Computed values

Crystal, Symmetry, Theory, Result
Ir2TaTiY, I-4m2, r2SCAN, mean net atomic charge of Y from Bader analysis 1.76 e; mean net atomic charge of Ti from Bader analysis 1.41 e; mean net atomic charge of Ta from Bader analysis 1.14 e; mean net atomic charge of Ir from Bader analysis -2.16 e
AgTe2S4, C2/m, r²SCAN+rVV10, reflectance at a wavelength of 450 nm 49 %; reflectance at a wavelength of 550 nm 43 %; reflectance at a wavelength of 633 nm 45 %; reflectance at a wavelength of 650 nm 45 %
C18H12Br2S4, P2_1/c, r²SCAN+rVV10, m_e* 2.40 m_0
LuAgCs2F6, Fm-3m, r2SCAN, electric field gradient V_zz at Cs 0.00 ×10²¹ V/m²; electric field gradient V_zz at Ag 0.00 ×10²¹ V/m²; electric field gradient V_zz at Lu 0.00 ×10²¹ V/m²; electric field gradient V_zz at F 3.33 ×10²¹ V/m²; EFG asymmetry (F) 0.00
CrIr5, Cmmm, r2SCAN, 3d-projected electron count per Cr site in the occupied bands 5.0; barycentre of the filled part of the Cr 3d band referenced to the Fermi energy -2.48 eV; 5d-projected electron count per Ir site in the occupied bands 7.8; barycentre of the filled part of the Ir 5d band referenced to the Fermi energy -3.79 eV
TeSe, P2_12_12_1, r²SCAN+rVV10, pressure derivative of the band gap -327 meV/GPa; calculated dE_g/d ln V 3.18 eV; calculated volume deformation potential of the minimum direct band gap 2.53 eV; bulk modulus 9.7 GPa
RhMnCs2S4, C2/c, r²SCAN+rVV10, Mn–S nearest-neighbor distance 2.21 Å; Rh–S nearest-neighbor distance 2.26 Å; Cs–S nearest-neighbor distance 3.43 Å
Y5BS4, I4/m, r2SCAN, optical absorption per unit volume of a small spherical particle in water between 400 and 700 nm 24 μm²/μm³; optical absorption per unit volume of a small spherical particle in water between 700 and 1350 nm 16 μm²/μm³
TaCr2Ba3O9, Ama2, r²SCAN+U, C44 88.1 GPa; C55 75.3 GPa; C66 76.1 GPa
BaGe2O5, Cmce, r2SCAN, electric field gradient V_zz at Ba 4.30 ×10²¹ V/m²; EFG asymmetry (Ba) 0.43; magnitude of e²qQ/h at the Ba site 24.6 MHz; highest nuclear quadrupole resonance frequency of barium 12.6 MHz
PdSb, P2_1/m, r2SCAN, Re(ε) at 633 nm -14; imaginary part of the relative permittivity at 633 nm 20
Ru5Hf2SiB2, P4/mbm, r2SCAN, electric field gradient V_zz at Hf -13.4 ×10²¹ V/m²; EFG asymmetry (Hf) 0.01; magnitude of e²qQ/h at the Hf site 1092 MHz; highest nuclear quadrupole resonance frequency of hafnium 234 MHz; electric field gradient V_zz at Si 2.57 ×10²¹ V/m²; EFG asymmetry (Si) 0.00
Pt3Ni, P-6m2, r2SCAN, C11 377 GPa; C12 195 GPa; C13 176 GPa; C33 331 GPa; C44 24.5 GPa
Fe13Ge3, Pm-3m, r2SCAN, Ge atomic magnetic moment μ(Ge) -0.07 Bohr magnetons
Cu2SeF, C2/m, r2SCAN, interband ε_2 at 0.5 eV 23; interband ε_2 at 0.75 eV 23; interband ε_2 at 1 eV 15; interband ε_2 at 1.25 eV 8.3; interband ε_2 at 1.5 eV 6.8; interband ε_2 at 2 eV 3.4
Ir3TaZr2, Immm, r2SCAN, mean net atomic charge of Zr from Bader analysis 1.77 e; mean net atomic charge of Ta from Bader analysis 1.63 e; mean net atomic charge of Ir from Bader analysis -1.72 e
GaZnCuCo, P4mm, r2SCAN, lightness (L*) 75; CIE 1976 a* coordinate 6; CIE 1976 b* coordinate 0.00; C* (CIELAB color) 6
Rb5IO6, C2/m, r2SCAN, heat of formation -1.29 eV per atom
V2ZrBaO8, P-3m1, r2SCAN, electron effective mass m_n* (density of states) 2.3 m_0; CB effective density of states at 300 K 8.5e+19 cm^-3; energy separation between the two lowest conduction bands 0.00 eV; valence-band hole effective mass 2.2 m_0; density-of-states mass m_d* for holes 3.9 m_0; VB effective density of states at 300 K 2e+20 cm^-3
Tl2ZrI5Cl, I4mm, r²SCAN with spin–orbit coupling, valence-band spin-splitting energy 0.00 meV; valence-band spin-splitting coefficient α 0.09 eV Å; spin-splitting energy ΔE (CB) 0.00 meV
Co2(SO4)3, R-3c, r²SCAN+U, pressure derivative of the band gap 54.7 meV/GPa; calculated dE_g/d ln V -2.82 eV; calculated volume deformation potential of the minimum direct band gap -2.72 eV; slope of ln(magnetic moment) vs. ln(volume) -0.03; bulk modulus 51.6 GPa
YNi2Sb, P63/mmc, r2SCAN, (ρλ)_max (worst transport axis) 27.2 ×10⁻¹⁶ Ω m²; degree of spin polarization of the current 28 %
Rb2Cr2O9As2, Pnma, r²SCAN+U shifted to the HSE06 gap, "refractive index n_a at 589 nm 1.79; n (E ∥ b, λ = 589 nm) 1.79; refractive index n in the crystallographic c direction at λ = 589 nm 1.76"
AuBa6P2N, P2_1/c, HSE06, calculated energy gap 0.00 eV
Zn11PdSr, C2/m, r2SCAN, plasma energy ħω_p 5.50 eV; Fermi-surface rms average of v_F 7.21 ×10⁵ m/s; product of electrical resistivity ρ and carrier mean free path λ 12.7 ×10⁻¹⁶ Ω m²; lowest Drude plasma frequency 4.81 eV; largest intraband plasma frequency 6.39 eV; resistivity–mean free path product along the best axis 10.3 ×10⁻¹⁶ Ω m²
Ta2WCu, P4/mmm, r2SCAN, average QTAIM atomic volume of Ta 15.2 Å3; average QTAIM atomic volume of W 18.7 Å3; average QTAIM atomic volume of Cu 14.8 Å3
Sc3ZnO, Cmcm, r2SCAN, PDOS(E_F) of scandium 3d orbitals per eV per atom of Sc 0.61; PDOS(E_F) of zinc 3d orbitals per eV per atom of Zn 0.012; PDOS(E_F) of oxygen 2p orbitals per eV per atom of O 0.014
Ca2C2At, C2/c, r2SCAN, Re(ε) at 633 nm 3.3; imaginary part of the relative permittivity at 633 nm 1.4
NiCu5Al2, Pbam, r2SCAN, mean net atomic charge of Ni from Bader analysis -0.91 e; mean net atomic charge of Cu from Bader analysis -0.50 e; mean net atomic charge of Al from Bader analysis 1.70 e
IrTcCaSi2, I-4m2, r2SCAN, Ir–Si nearest-neighbor distance 2.39 Å; Tc–Si nearest-neighbor distance 2.39 Å; Ca–Tc nearest-neighbor distance 3.21 Å
VTaSb4, Cm, r2SCAN, 5d-projected electron count per Ta site in the occupied bands 4.3; barycentre of the filled part of the Ta 5d band referenced to the Fermi energy -2.44 eV; 3d-projected electron count per V site in the occupied bands 4.1; barycentre of the filled part of the V 3d band referenced to the Fermi energy -1.61 eV; 5s-projected electron count per Sb site in the occupied bands 1.6; barycentre of the filled part of the Sb 5s band referenced to the Fermi energy -9.59 eV
CrZnBaF7, P2_1/c, r²SCAN+U, V/N 13.1 Å³/atom